* Mo2OsB2 (Pnnm), r2SCAN structure, axes c < a < b: LAK + Boltzmann transport with a constant relaxation time (remark: the same calculation in r2SCAN missed its lab check on Hall coefficients for a constant mean free path) 295 K ordinary Hall coeff. (low field, B along a, − for electrons, + for holes) -1.81 ×10⁻¹⁰ m³/C, weak-field ordinary Hall coefficient at 295 K with the magnetic field along the b axis -0.755 ×10⁻¹⁰ m³/C, ordinary part of the weak-field Hall coefficient at 295 K for H//c (R$_H$ < 0 if electron-like) 1.55 ×10⁻¹⁰ m³/C, ordinary Hall coefficient R$_0$ in the weak-field limit at 295 K, averaged over directions (negative for electron-like carriers) -0.339 ×10⁻¹⁰ m³/C